crystal, space group, case, method, formation energy per atom [eV/atom], observed
AuSb2, Pnnm, no spin, r2SCAN+rVV10, -0.03, "AuSb2 (Pa-3): formation enthalpy = -4.65 kcal/mol, or -0.0672 eV/atom (298 K)"